ZrTaPtGe2 (Cm) by DFT (PBEsol) (remark: doubtful: the cell and its end members may not have kept one structure) => mixing enthalpy with respect to C2/m Zr2PtGe2 and C2/m Ta2PtGe2 17.25 meV/atom